DFT results

compound	method	remark	result
surface reaction between N(CH$_3$)$_2$* and NH$_3$* giving HN(CH$_3$)$_2$* and NH$_2$* on molybdenum (111)	harmonic transition-state theory on r²SCAN+rVV10//rev-vdW-DF2	the same calculation in rev-vdW-DF2 missed its lab check on barriers	log10 k$_{fwd}$ (s⁻¹ per site, unit coverages) at 200 °C 4.5; log10 k$_{fwd}$ (s⁻¹ per site, unit coverages) at 300 °C 5.9; log10 k$_{fwd}$ (s⁻¹ per site, unit coverages) at 400 °C 6.8; base-10 logarithm of the per-site reverse rate constant in s⁻¹ at 300 °C and unit coverages 6.2
the reaction Ru(CH2CHCHCH)* → Ru* + CH2CHCHCH* on Ru(10-11)	harmonic transition-state theory on rev-vdW-DF2	this method missed its lab check on barriers; the barrier may be too low, as DFT didn't follow the whole path	base-10 logarithm of the forward reaction rate constant in s⁻¹ at 200 °C 5.4; base-10 logarithm of the forward reaction rate constant in s⁻¹ at 300 °C 6.7; base-10 logarithm of the forward reaction rate constant in s⁻¹ at 400 °C 7.6; base-10 logarithm of the per-site reverse rate constant in s⁻¹ at 300 °C and unit coverages 5.2